amorphous Al<sub>2</sub>O<sub>3</sub> surface with F at an areal density of 7.2 atoms/nm², surface Al atom (bonded to 4 O; 2.7 Å below the surface's top heavy atom); HSE06 ΔSCF on r²SCAN+rVV10 geometries (remark: its lab check passed, but had no case like this; one small patch, and a learned potential made the glass; the surface is metastable, as it has a lower form; its calibration, in a metal, may not carry over); vacuum-referenced Al 2p3/2 core-level binding energy calibrated against one experimental peak: 81.54 eV